Simulation summary

formula  system  theory  remark  energy of molecular adsorption, with negative values meaning bound [eV]
pristine Mo(110)  H2 adsorbed on a full inhibitor layer of aniline (bound by aniline → C6H6N* + ½ H2; 2.6 per nm²), 1.54 nm² cell  r2SCAN+rVV10  this method missed its lab check on layers' densities and losses  -0.06